Simulation summary

ZnO (0001)/NbH2 interface
functional: r2SCAN
interface energy: -1.44 J m⁻²

AlGaN2 (000-1)/NiSi interface
functional: r2SCAN
interface energy: 1.35 J m⁻²

Si (100)/Pd2As interface
functional: r2SCAN
interface energy: -0.32 J m⁻²

Ca5Sb3 on GaN(000-1)
functional: r2SCAN
interface energy: 1.08 J m⁻²

ZnO (10-10)/Ti2Ga interface
functional: r2SCAN
interface energy: -1.63 J m⁻²

HfZn2 on Ge(110)
functional: r2SCAN
interface energy: 0.65 J m⁻²

Ge (100)/ZrC interface
functional: r2SCAN
interface energy: 0.56 J m⁻²

GaAs (110)/Nb3Au2 interface
functional: r2SCAN
interface energy: 0.57 J m⁻²

AlN (0001)/W2B interface
functional: r2SCAN
interface energy: 3.17 J m⁻²

AlGaN2 (0001)/TaSi2 interface
functional: r2SCAN
interface energy: 1.58 J m⁻²

GaAs (110)/Zr3In interface
functional: r2SCAN
interface energy: -0.26 J m⁻²

In2AsP (001)/LaH2 interface
functional: r2SCAN
interface energy: -0.86 J m⁻²